Computed values

BiSb3 (R3m), substitutional gallium on the antimony site (next to 6 Sb), 1-in-21 replacement | DFT-PBEsol | density of states within about 0.4 eV of the Fermi level: 0.285 states/eV per atom
AlBSb2 (R3m), neutral B-on-Al antisite, 28-atom cell | SCAN | density of states within about 0.4 eV of the Fermi level: 0.036 states/eV per atom
NbW2C2N (P3m1) | DFT-PBEsol | density of states within about 0.4 eV of the Fermi level: 0.189 states/eV per atom
AlB2-type TaB2, ε_biaxial = +0.75%, strain plane (0001) | DFT-PBE | density of states within about 0.4 eV of the Fermi level: 0.321 states/eV per atom
RuPtAl2 (Fm-3m) | LAK | density of states within about 0.4 eV of the Fermi level: 0.300 states/eV per atom
WMo3N4 (P-6m2) | LAK | density of states within about 0.4 eV of the Fermi level: 0.350 states/eV per atom
WVS2Se2 (P-6m2), Bi substituting for Se, 1 in 8 | PBE+D3(BJ) | density of states within about 0.4 eV of the Fermi level: 0.377 states/eV per atom | spin polarisation near the Fermi level: -2.65 % | largest spin moment on one atom: 0.183 μB
AgCu2Sn (Pmn2_1), substitutional germanium on the tin site, 1-in-8 replacement | DFT-PBEsol | density of states within about 0.4 eV of the Fermi level: 0.266 states/eV per atom
YAlSi (Cmcm), neutral Si vacancy, 36-atom cell | DFT-PBEsol | density of states within about 0.4 eV of the Fermi level: 0.340 states/eV per atom
Pb2TiNbO6 (P4/mmm), neutral lead vacancy, 30-atom host supercell | DFT-PBE (remark: doubtful: the average over energy may be far from the value at the Fermi level itself, and can even change the other way) | density of states within about 0.4 eV of the Fermi level: 0.134 states/eV per atom
TiGaAl (I-4m2), substitutional zinc on the aluminum site (next to 8 Al and 4 Ti), 1-in-8 replacement | DFT-PBE | density of states within about 0.4 eV of the Fermi level: 0.433 states/eV per atom
Hf3ZrMo2N6 (R3) | DFT-PBEsol | density of states within about 0.4 eV of the Fermi level: 0.427 states/eV per atom